compound & space group & system & theory & remark & result \\
\hline
CsKAgGaCl6 & P42/mmc & - & PET-OMat-S (machine-learned potential) & - & ΔH_f -1.49 eV per atom \\
HfZrTi2O8 & P422 & -1.5% uniaxial strain along [110] & PBEsol & - & electron effective mass m* 3.07 m₀ \\
GeIr3Si2Ti3 & P-62m & - & LDA & - & volume per atom 14.3 Å3/atom \\
Co5Cu3 & Fmm2 & -1.5% biaxial strain in the (010) plane & PBEsol & doubtful & E_strained − E_unstrained 6.725 meV atom⁻¹ \\
Ge3N8Si3 & Pm & -0.5% uniaxial strain along [001] & PBEsol & - & volume per atom 11.5 Å3/atom \\
CoFe2Ni & P4/mmm & +2% biaxial strain in the (001) plane & EAM (force field) & - & E_strained − E_unstrained 2.459 meV atom⁻¹; mean in-plane normal stress in the tension-positive convention 1.808 GPa \\
Ta2O4Te & C2/m & at 6 GPa & PBE & doubtful & DOS within ~0.2 eV of E_F 0.117 states/eV per atom \\
CrN4VW2 & Pmm2 & +2% uniaxial strain along [100], other dimensions held & PBE & - & average nearest-neighbor distance ⟨d_NN⟩ 2.119 Å; shortest N–neighbor distance in the first coordination shell 2.078 Å; d_max from N to its first coordination shell 2.164 Å \\